When Fe2Co3Ni3 (Pmmm) is calculated with WC, the DOS within ~0.4 eV of EF is 0.906 states/eV per atom, the DOS spin polarization near EF is -48.74 % and the maximum site-projected spin moment is 2.727 μ_B.